Computed values

At the DFT (r2SCAN) level, rhombohedral Al2Mg15La2 (#166) shows an Al–Al nearest-neighbor distance of 2.78 Å, a Mg–Mg nearest-neighbor distance of 2.93 Å and a nearest-neighbour bond length d(La–Al) of 3.48 Å.
At the r2SCAN+U level, Ca2MgCr2O8·2H2O (P-1) shows a nearest-neighbour bond length d(O–H) of 1.00 Å, a nearest-neighbour bond length d(Cr–O) of 1.66 Å, a nearest-neighbour bond length d(Mg–O) of 2.03 Å and a nearest-neighbour bond length d(Ca–O) of 2.35 Å.
According to r2SCAN+rVV10, monoclinic CdSbI (#11) has a nearest-neighbour bond length d(Cd–Sb) of 2.77 Å and a nearest-neighbour bond length d(Cd–I) of 2.83 Å.
At the DFT (r2SCAN) level, Sc12CuIn3 (P4/mmm) shows a nearest-neighbour bond length d(Sc–Cu) of 3.03 Å, a Sc–Sc nearest-neighbor distance of 3.03 Å and a nearest-neighbour bond length d(Sc–In) of 3.19 Å.
According to DFT (r2SCAN), WCoNi2 (Cmcm) has a Ni–Ni nearest-neighbor distance of 2.48 Å and a nearest-neighbour bond length d(W–Co) of 2.50 Å.
According to DFT (r2SCAN), V4Mo5 (C2/m) has a nearest-neighbour bond length d(V–Mo) of 2.63 Å and a Mo–Mo nearest-neighbor distance of 2.64 Å.
At the DFT (r2SCAN) level, monoclinic UK2TeO7 (#14) shows a nearest-neighbour bond length d(U–O) of 1.85 Å, a nearest-neighbour bond length d(Te–O) of 1.89 Å and a nearest-neighbour bond length d(K–O) of 2.64 Å.
At the r2SCAN+rVV10 level, Ga2S3 (Cmc21) shows a nearest-neighbour bond length d(Ga–S) of 2.23 Å.
At the DFT (r2SCAN) level, tetragonal HfMgSc6 (#123) shows a nearest-neighbour bond length d(Sc–Hf) of 3.19 Å, a Sc–Sc nearest-neighbor distance of 3.19 Å and a nearest-neighbour bond length d(Sc–Mg) of 3.26 Å.
According to r2SCAN+U, triclinic KPuS2O8 (#2) has a nearest-neighbour bond length d(S–O) of 1.47 Å, a nearest-neighbour bond length d(Pu–O) of 2.43 Å and a nearest-neighbour bond length d(K–O) of 2.67 Å.
At the DFT (r2SCAN) level, tetragonal FeMn3Y2Ge4 (#115) shows a nearest-neighbour bond length d(Fe–Ge) of 2.47 Å, a nearest-neighbour bond length d(Mn–Ge) of 2.47 Å, a Ge–Ge nearest-neighbor distance of 2.51 Å and a nearest-neighbour bond length d(Y–Ge) of 3.11 Å.
At the r2SCAN+rVV10 level, monoclinic C13H15Cl2NO (#4) shows a nearest-neighbour bond length d(H–N) of 1.02 Å, a nearest-neighbour bond length d(C–H) of 1.08 Å, a nearest-neighbour bond length d(C–O) of 1.24 Å, a C–C nearest-neighbor distance of 1.39 Å and a nearest-neighbour bond length d(C–Cl) of 1.76 Å.
According to DFT (r2SCAN), monoclinic AuV2 (#12) has a V–V nearest-neighbor distance of 2.54 Å and a nearest-neighbour bond length d(V–Au) of 2.74 Å.
At the DFT (r2SCAN) level, Tl2RhF5 (C2/c) shows a nearest-neighbour bond length d(Rh–F) of 1.97 Å and a nearest-neighbour bond length d(Tl–F) of 2.64 Å.
According to DFT (r2SCAN), tetragonal AlZnRh2 (#123) has a nearest-neighbour bond length d(Rh–Al) of 2.56 Å and a nearest-neighbour bond length d(Rh–Zn) of 2.60 Å.
At the r2SCAN+U level, monoclinic CrCuF5 (#15) shows a nearest-neighbour bond length d(Cu–F) of 1.85 Å and a nearest-neighbour bond length d(Cr–F) of 1.89 Å.
At the DFT (r2SCAN) level, trigonal Am6CdSi2S14 (#143) shows a nearest-neighbour bond length d(Si–S) of 2.08 Å, a nearest-neighbour bond length d(Cd–S) of 2.66 Å and a nearest-neighbour bond length d(Am–S) of 2.83 Å.
According to DFT (r2SCAN), rhombohedral Cu6Pd12Zr (#148) has a nearest-neighbour bond length d(Pd–Cu) of 2.65 Å, a Pd–Pd nearest-neighbor distance of 2.66 Å and a nearest-neighbour bond length d(Zr–Pd) of 2.77 Å.
According to r2SCAN+U, triclinic V4MnCu3O14 (#1) has a nearest-neighbour bond length d(V–O) of 1.65 Å, a nearest-neighbour bond length d(Cu–O) of 1.91 Å and a nearest-neighbour bond length d(Mn–O) of 2.03 Å.
At the DFT (r2SCAN) level, Y3CoIn3Si2 (P-62m) shows a nearest-neighbour bond length d(Co–In) of 2.75 Å, a nearest-neighbour bond length d(In–Si) of 2.78 Å and a nearest-neighbour bond length d(Y–Co) of 2.90 Å.
According to DFT (r2SCAN), tetragonal Au2CeSi2 (#139) has a Si–Si nearest-neighbor distance of 2.33 Å, a nearest-neighbour bond length d(Au–Si) of 2.57 Å and a nearest-neighbour bond length d(Ce–Si) of 3.28 Å.
According to DFT (r2SCAN), BiSnO2F (P21/m) has a nearest-neighbour bond length d(Sn–O) of 2.18 Å, a nearest-neighbour bond length d(Bi–O) of 2.20 Å and a nearest-neighbour bond length d(Bi–F) of 2.43 Å.
At the DFT (r2SCAN) level, tetragonal Pd3Co4 (#139) shows a Co–Co nearest-neighbor distance of 2.44 Å, a nearest-neighbour bond length d(Co–Pd) of 2.63 Å and a Pd–Pd nearest-neighbor distance of 2.64 Å.
At the r2SCAN+rVV10 level, K4H3Cl (Cmmm) shows a nearest-neighbour bond length d(K–H) of 2.81 Å and a nearest-neighbour bond length d(K–Cl) of 3.02 Å.
According to DFT (r2SCAN), monoclinic MnSbSe (#14) has a nearest-neighbour bond length d(Mn–Se) of 2.61 Å and a nearest-neighbour bond length d(Sb–Se) of 2.65 Å.
At the r2SCAN+rVV10 level, triclinic C11H9Cl2NO6 (#2) shows a nearest-neighbour bond length d(H–O) of 0.97 Å, a nearest-neighbour bond length d(H–N) of 1.04 Å, a nearest-neighbour bond length d(C–H) of 1.08 Å, a nearest-neighbour bond length d(C–O) of 1.22 Å, a C–C nearest-neighbor distance of 1.36 Å and a nearest-neighbour bond length d(C–Cl) of 1.72 Å.
According to DFT (r2SCAN), orthorhombic PdZrP (#62) has a nearest-neighbour bond length d(Pd–P) of 2.45 Å and a nearest-neighbour bond length d(Zr–P) of 2.74 Å.
At the DFT (r2SCAN) level, Cs2HgSiF6 (Fm-3m) shows a nearest-neighbour bond length d(Si–F) of 1.70 Å, a nearest-neighbour bond length d(Hg–F) of 2.98 Å and a nearest-neighbour bond length d(Cs–F) of 3.37 Å.
At the r2SCAN+rVV10 level, triclinic C28H16Cd2N4O8 (#2) shows a nearest-neighbour bond length d(H–C) of 1.08 Å, a nearest-neighbour bond length d(C–O) of 1.25 Å, a nearest-neighbour bond length d(N–C) of 1.33 Å, a C–C nearest-neighbor distance of 1.36 Å and a nearest-neighbour bond length d(Cd–O) of 2.20 Å.
At the DFT (r2SCAN) level, monoclinic AlMgBi2O6 (#14) shows a nearest-neighbour bond length d(Al–O) of 1.91 Å, a nearest-neighbour bond length d(Mg–O) of 2.07 Å and a nearest-neighbour bond length d(Bi–O) of 2.24 Å.
At the r2SCAN+U+rVV10 level, trigonal WNaKCl6 (#163) shows a nearest-neighbour bond length d(W–Cl) of 2.40 Å, a nearest-neighbour bond length d(Na–Cl) of 2.77 Å and a nearest-neighbour bond length d(K–Cl) of 3.07 Å.
According to r2SCAN+rVV10, PrPdSb2 (P4/nmm) has a nearest-neighbour bond length d(Pd–Sb) of 2.68 Å, a Sb–Sb nearest-neighbor distance of 3.16 Å and a nearest-neighbour bond length d(Pr–Sb) of 3.32 Å.